Computed values

According to rev-vdW-DF2//r2SCAN+rVV10, SiH$_4$/β-Si$_3$N$_4$(10$\bar{1}$0) (clean surface) (coverage 0.76 per nm², reacted: split into SiH3 (on N) and H (on Si), 1 Si-H bond opened) (remark: not checked against measurements; other products may be lower) has an E$_{ads}$ for reactive adsorption from the gas phase (negative if exothermic) of -3.50 eV.
According to HSE06-D3//r2SCAN+rVV10, CF on the Si(100)-(2×1):H surface, one H on every dimer atom (coverage 0.85 per nm², reacted: its C on 2 Si, inserted into a surface bond, and in the surface 1 Si-Si bond opened) (remark: not checked against measurements) has an E$_{ads}$ for reactive adsorption from the gas phase (negative if exothermic) of -3.41 eV.
According to r2SCAN+rVV10, H$_2$S/m-ZrO$_2$(001) (clean surface) (coverage 0.93 per nm², reacted: split into SH (on Zr) and H (on O), 1 S-H bond opened) (remark: not checked against measurements; the surface is metastable, as it has a lower form; other products may be lower) has an E$_{ads}$ for reactive adsorption from the gas phase (negative if exothermic) of -2.45 eV.
According to RPBE, HI adsorbed on Ru(0001), with a quarter layer of O in hcp hollows (2×2) (coverage 0.99 per nm², reacted: split into I (on Ru) and H (on Ru), 1 I-H bond opened) (remark: not checked against measurements; other products may be lower) has an E$_{ads}$ for reactive adsorption from the gas phase (negative if exothermic) of -1.44 eV.